Simulation summary

| Formula | System | Theory | Remark | Result |
|---|---|---|---|---|
| silanol-terminated SiO₂ (α-cristobalite, (101) face) with 4.9 single ≡Si–OH sites per nm² | O atom (in C3H8ClOSi; bonded to H and Si; accepting an H bond from O, donating an H bond to O) of the adsorbed product of the step O-Si(nPr)Cl2* + H2O → O-Si(nPr)Cl(OH)* + HCl (earlier: Si(nPr)Cl3 binds at O-H and loses Cl as HCl), adsorbate coverage of 0.61 per nm² | r²SCAN+rVV10 | the product may have lower forms | length of the O–H bond 0.97 Å; length of the O–Si bond 1.64 Å; acceptor···H separation in the H bond accepted from O–H 1.87 Å; length of the hydrogen bond donated to oxygen, measured between H and the acceptor 1.95 Å; z coordinate relative to the highest non-hydrogen atom of the slab without adsorbate 1.3 Å |
| amorphous HfO2 with 6.7 OH per nm² | surface O atom (bonded to H and Hf, and to Hf of the adsorbate; accepting an H bond from O; 1.7 Å below the adsorbate-free surface's top heavy atom) beside the adsorbed product of the step O-H* + Hf(NMe2)4 → O-Hf(NMe2)3* + HNMe2, coverage 0.84 per nm² | r²SCAN+rVV10 | one small patch, and a learned potential made the glass; the product may have lower forms | length of the O–H bond 0.97 Å; length of the O–Hf bond 2.30 Å; distance from surface O to the bonded Hf atom of the adsorbate 2.22 Å; acceptor···H separation in the H bond accepted from O–H 1.84 Å |
| amorphous Al₂O₃ surface with OH at an areal density of 7.2 nm⁻² | surface O atom (bonded to H and Al, and to Hf of the adsorbate; 0.1 Å below the adsorbate-free surface's top heavy atom) beside the adsorbed product of the step O-H* + HfCl4 → O-HfCl3* + HCl, adsorbate coverage of 0.90 per nm² | r²SCAN+rVV10 | one small patch, and a learned potential made the glass; the surface is metastable, as it has a lower form; the product may have lower forms | length of the O–H bond 0.96 Å; length of the O–Al bond 1.82 Å; distance from surface O to the bonded Hf atom of the adsorbate 2.14 Å |